Simulation summary

We ran DFT (r2SCAN) on Mg-site Ge in Mg$_{2}$C (magnesium methanide) in Fm$\bar{3}$m (1 out of 32) (remark: doubtful: the moment doesn't fit the electron count, so bands are partly filled on this k-mesh) and found that its net spin moment of the cell is 0.963 μB and its largest spin moment on one atom is 0.010 μB.
We ran hybrid DFT (HSE06) on a neutral vacant N site in La$_{2}$MnAuN in P4/mmm (30-atom simulation cell) and found that its net spin moment of the cell is 24.06 μB and its largest spin moment on one atom is 4.004 μB.
We ran AM05 on Ag-site Zn in AgNi$_{2}$AsO$_{6}$ in R3 (1 out of 4) and found that its net spin moment of the cell is 6.998 μB and its largest spin moment on one atom is 1.352 μB.
When a neutral vacant In site in Sc$_{2}$InN$_{3}$ in P2/m (24-atom simulation cell) is calculated with DFT (PBEsol) (remark: doubtful: the moment doesn't fit the electron count, so bands are partly filled on this k-mesh), the net spin moment of the cell is 0.743 μB and the largest spin moment on one atom is 0.240 μB.